low-density amorphous InGaZnO₄ (5.53 g/cm³), O atom (bonded to 1 In and 3 Zn; 2.90 Å from the defect) at interstitial H (charge -1; as H on metal; nearest metals In at 2.0 Å, In at 2.0 Å, Zn at 2.4 Å, Zn at 2.9 Å and In at 3.1 Å) by LAK on r²SCAN geometries (remark: such values missed their lab check; a learned potential made the glass; usually not the lowest form at this charge) -> NQCC C_Q for ¹⁷O 2.47 MHz